Calculated properties

Mg2LuAg (space group F-43m), on the lattice of Mg2LaAg
functional: optPBE-vdW
DOS near EF (about ±0.2 eV): 0.739 states/eV per atom
mean Fermi velocity ⟨vF⟩: 5.338 10⁵ m/s

trigonal TiMnTe₄ (space group #164), external pressure of 1 GPa
functional: PBEsol+SOC
DOS near EF (about ±0.2 eV): 0.646 states/eV per atom
largest local spin magnetic moment μ_spin: 2.963 μB
magnitude of the largest atomic orbital magnetic moment: 0.077 μB

orthorhombic HfCuAl (space group #71), fixed HfCuZn cell
functional: DFT (PBEsol)
DOS near EF (about ±0.2 eV): 0.736 states/eV per atom
Drude ħω_p (rms average over x, y and z): 4.715 eV
orientationally averaged ρλ figure of merit: 9.715 10⁻¹⁶ Ω m²

tetragonal SrNiSi (space group #129), ε_biax = +0.5% in the (001) plane
functional: r2SCAN meta-GGA
DOS near EF (about ±0.2 eV): 0.583 states/eV per atom
energy relative to the unstrained structure: 0.525 meV/atom
average in-plane stress (tensile positive): 0.484 GPa

trigonal GaAl₃As₂Bi₂ (space group #156)
functional: DFT (PBEsol)
DOS near EF (about ±0.2 eV): 0.073 states/eV per atom
GH: 26.16 GPa
polycrystalline Young's modulus (Hill): 67.37 GPa
stiffness matrix element C11: 88.86 GPa
stiffness matrix element C12: 39.69 GPa
stiffness matrix element C13: 26.60 GPa

trigonal ZrHf₂SSe₅ (space group #156), fixed ZrPt₂SSe₅ cell
functional: TM
DOS near EF (about ±0.2 eV): 0.106 states/eV per atom

tetragonal Ru₂Co₃Ag (space group #123)
functional: MS2
remark: doubtful
DOS near EF (about ±0.2 eV): 0.981 states/eV per atom

VTaGe4 (space group C2/m), at 5 GPa
functional: r2SCAN meta-GGA
DOS near EF (about ±0.2 eV): 0.322 states/eV per atom

rhombohedral Er₂In₂S (space group #166)
functional: r2SCAN meta-GGA
DOS near EF (about ±0.2 eV): 2.300 states/eV per atom
spin polarization ratio near the Fermi energy: -72.83 %
largest local spin magnetic moment μ_spin: 2.576 μB

cubic Lu₃Al (space group #221), fixed La₃Al cell
functional: mBEEF
DOS near EF (about ±0.2 eV): 0.999 states/eV per atom
mean Fermi velocity ⟨vF⟩: 3.632 10⁵ m/s

tetragonal MgPtIn (space group #107)
functional: rMS-RPBEl
DOS near EF (about ±0.2 eV): 0.288 states/eV per atom
mean Fermi velocity ⟨vF⟩: 8.931 10⁵ m/s

B2 AuMg (space group Pm-3m), +1.5% biaxial strain in the (001) plane
functional: r2SCAN meta-GGA
DOS near EF (about ±0.2 eV): 0.270 states/eV per atom
mean Fermi velocity ⟨vF⟩: 14.03 10⁵ m/s
energy relative to the unstrained structure: 1.091 meV/atom
average in-plane stress (tensile positive): 0.876 GPa

cubic Cr₂MoFe (space group #225)
functional: PBEsol+SOC
remark: not the ground state
DOS near EF (about ±0.2 eV): 1.158 states/eV per atom
largest local spin magnetic moment μ_spin: 2.139 μB
magnitude of the largest atomic orbital magnetic moment: 0.058 μB

Sc2SbSe (space group R3m), on the lattice of Sc2SbTe
functional: mBEEF
DOS near EF (about ±0.2 eV): 0.743 states/eV per atom
mean Fermi velocity ⟨vF⟩: 2.574 10⁵ m/s

hexagonal SrHgSn (space group #186)
functional: BEEF-vdW
DOS near EF (about ±0.2 eV): 0.200 states/eV per atom

orthorhombic YNiB₂ (space group #38), +2.25% strain along [100], no Poisson relaxation
functional: r2SCAN meta-GGA
DOS near EF (about ±0.2 eV): 0.551 states/eV per atom
mean Fermi velocity ⟨vF⟩: 2.851 10⁵ m/s
energy relative to the unstrained structure: 4.112 meV/atom
stress along the uniaxial loading direction (positive for tension): 4.149 GPa

Cr3Si-type Nb₃Si, uniaxially strained by +0.5% along [110]
functional: DFT-LDA
DOS near EF (about ±0.2 eV): 1.292 states/eV per atom
energy relative to the unstrained structure: 0.292 meV/atom
stress along the uniaxial loading direction (positive for tension): 1.035 GPa

tetragonal Mg₆SnAl (space group #123), fixed Mg₆GaAl cell
functional: HSE06 hybrid DFT
remark: doubtful: the k-mesh, or the interpolation on it, may be too coarse
DOS near EF (about ±0.2 eV): 0.339 states/eV per atom

cubic ZrRhCo₄ (space group #216)
functional: r2SCAN+rVV10
DOS near EF (about ±0.2 eV): 0.819 states/eV per atom
spin polarization ratio near the Fermi energy: -53.29 %
largest local spin magnetic moment μ_spin: 1.850 μB

TaMoN (space group P4/nmm)
functional: TPSS
DOS near EF (about ±0.2 eV): 0.257 states/eV per atom

δ-AuSn
functional: r2SCAN meta-GGA
DOS near EF (about ±0.2 eV): 0.316 states/eV per atom
mean Fermi velocity ⟨vF⟩: 12.05 10⁵ m/s

trigonal ZrTi₂Se₆ (space group #164)
functional: DFT-LDA
DOS near EF (about ±0.2 eV): 0.288 states/eV per atom

cubic VFeCoGa (space group #216), ε_biax = +1.6% in the (001) plane
functional: r2SCAN meta-GGA
remark: doubtful
DOS near EF (about ±0.2 eV): 0.562 states/eV per atom
mean Fermi velocity ⟨vF⟩: 2.056 10⁵ m/s
spin polarization ratio near the Fermi energy: 57.76 %
largest local spin magnetic moment μ_spin: 1.153 μB
energy relative to the unstrained structure: 2.489 meV/atom
average in-plane stress (tensile positive): 2.369 GPa

orthorhombic LaPt₄Zn (space group #65)
functional: DFT-LDA
DOS near EF (about ±0.2 eV): 0.410 states/eV per atom